First-principles data

adsorbed HCHO on bare Ru(0001), adsorbed as the whole molecule, 0.99 per square nanometre
functional: rev-vdW-DF2
shortest adsorbate–surface C–Ru distance: 2.13 angstrom

EtCpH adsorbed on Ru/Si-terminated CsCl-type RuSi(110), EtCpH: 1-ethylcyclopentadiene
functional: rev-vdW-DF2
shortest C-Ru distance (adsorbate C, surface Ru): 2.29 angstrom
maximum C-C bond length within the adsorbate: 1.53 angstrom

pyrrole adsorbed on bare RuAl(110), adsorbed as the whole molecule, 1.00 per square nanometre
functional: vdW-DF2
shortest adsorbate–surface C–Ru distance: 2.26 angstrom